HSE06 ΔSCF on r2SCAN+rVV10 geometries run on F-terminated α-cristobalite SiO2(101) (4.9 F/nm²), surface O atom (bonded to Si, and to O of the adsorbate; 2.5 Å below the adsorbate-free surface's top heavy atom) beside adsorbed atomic O, coverage 0.61 per nm² (remark: its lab check passed, but had no case like this; a bond of the surface opens; less sure, as electrons probably drifted into a level that the hole pulls down) finished: O 1s core ionization energy (relative to the vacuum level of the surface with no adsorbate, calibrated using one experimental peak) = 540.41 eV, O 1s binding energy shift relative to the substrate peak = 1.44 eV